Calculated properties

formula & space group & theory & nearest neighbours (Yb–I) [Å] & nearest neighbours (Rb–I) [Å] \\
\hline
I$_6$Rb$_4$Yb & R-3c & r2SCAN+rVV10 & 3.12 & 3.59 \\